Computed values

Sc4Zn2GaAl (No. 166) by DFT-r2SCAN => hyperbolic window width 0.00 eV, average interband ε₂ between 800 and 2500 nm 18
C6H6N2O2 (No. 14) by DFT-HSE06 => theoretical lowest direct bandgap 2.16 eV, theoretical fundamental gap including spin–orbit effects 2.07 eV